Calculated properties

| Compound | Symmetry | Method | Remark | Result |
|---|---|---|---|---|
| Rb2AgIrCl6 | I4/m | PBEsol | - | lowest zone-centre optic mode frequency (negative when imaginary) 36.73 cm⁻¹ |
| rhombohedral RbK4AuSb2 | R-3m | r²SCAN+D3(BJ) | doubtful: it includes the strain energy of another functional's geometry | heat of formation -0.61 eV/atom |